Sc5NbZn4 (P4/mmm) by r2SCAN => Drude plasma frequency 3.75 eV, square root of the mean-square Fermi velocity 3.55 ×10⁵ m/s, ρλ 13.5 ×10⁻¹⁶ Ω m², lowest Drude plasma frequency 2.92 eV, highest plasma frequency ω_p in any direction 4.10 eV, product of resistivity and electron mean free path along the most favourable axis 11.5 ×10⁻¹⁶ Ω m²
V15Au (Pmmm) by r2SCAN => net magnetic moment μ 0.01 Bohr magnetons per atom
YScZn6 (P4/mmm) by r2SCAN => elastic modulus c11 141 GPa, elastic modulus c12 44.0 GPa, elastic modulus c13 65.0 GPa, elastic modulus c33 123 GPa, elastic modulus c44 46.1 GPa, elastic modulus c66 26.5 GPa
Rb4AuI2Br (P2/m) by r2SCAN+rVV10 => electron DOS mass m_de 1.4 mₑ, conduction band effective density of states N_c at 300 K 4.4e+19 cm⁻³, ΔE to next CB 0.70 eV, hole effective mass m_p* 5.5 mₑ, valence band DOS mass 6.6 mₑ, effective density of states in the valence band at 300 K 4.3e+20 cm⁻³
Sc2PdIn (P4/mmm) by r2SCAN => volume-normalized absorption cross section of a small nanosphere in water (400–700 nm) 20 μm²/μm³, volume-normalized absorption cross section of a small nanosphere in water (700–1350 nm) 9.3 μm²/μm³
Zr2Ag3Au2 (Cmmm) by r2SCAN => CIELAB lightness L* 81, color coordinate a* 1, CIELAB b* 3, chroma (C*_ab) 3
HfTiCSe (P-6m2) by r2SCAN => ρλ product along the least favorable axis 53.0 ×10⁻¹⁶ Ω m²
RbBiMgTe3 (P2_1/m) by r2SCAN+rVV10 => Mg–Te nearest-neighbor distance 2.77 Å, Bi–Te nearest-neighbor distance 2.96 Å, Rb–Te nearest-neighbor distance 3.68 Å
CsAgH2 (I-42d) by r2SCAN => electric field gradient V_zz at H 0.80 ×10²¹ V/m², electric field gradient asymmetry η at the hydrogen nucleus 0.01, absolute value of eQV_zz/h at the hydrogen nucleus 0.055 MHz, H NQR frequency ν_NQR (highest line) 0.042 MHz
CaBi6O4(PO4)4 (P-1) by r2SCAN => 6s-projected electron count per Bi site in the occupied bands 1.8, band center ε_6s − E_VBM of occupied Bi states -7.79 eV, 6p-projected electron count per Bi site in the occupied bands 1.3, band center ε_6p − E_VBM of occupied Bi states -3.64 eV, 3p-projected electron count per P site in the occupied bands 1.0, band center ε_3p − E_VBM of occupied P states -5.02 eV
La2CuInS5 (Cmc2_1) by r2SCAN shifted to the HSE06 gap => refractive index along the a axis at 589 nm 3.13, index of refraction along b at a wavelength of 589 nm 3.48, n (E ∥ c, λ = 589 nm) 3.08
BaZn2Hf2O7 (I4/mmm) by r2SCAN => Hf–O nearest-neighbor distance 2.06 Å, Zn–O nearest-neighbor distance 2.10 Å, Ba–O nearest-neighbor distance 2.95 Å
YAg2Sn2 (I4/mmm) by r2SCAN => unscreened Drude plasma energy 4.14 eV, smallest eigenvalue of the unscreened plasma frequency tensor 3.95 eV, lowest plasmon energy ħω_pl 12.61 eV, quasi-static Q_LSPR (−ε_1/ε_2) at 633 nm 0.07, solar absorptivity of the opaque material 44 %, fraction of daylight transmitted by a 10-nm-thick film 28 %
Ag5Zn2F12 (C2/m) by r2SCAN => 4d-projected electron count per Ag site in the occupied bands 9.6, band center ε_4d − E_VBM of occupied Ag states -1.77 eV, 3d-projected electron count per Zn site in the occupied bands 10, band center ε_3d − E_VBM of occupied Zn states -3.94 eV, 2p-projected electron count per F site in the occupied bands 5.7, band center ε_2p − E_VBM of occupied F states -3.73 eV
Y4Mg3Cu (P4/mmm) by r2SCAN => net magnetic moment μ 0.00 Bohr magnetons per atom
NaSrYCl6 (P-31c) by r2SCAN+rVV10 => avg. Bader charge (Na) 0.90 e, avg. Bader charge (Sr) 1.63 e, avg. Bader charge (Y) 2.18 e, avg. Bader charge (Cl) -0.79 e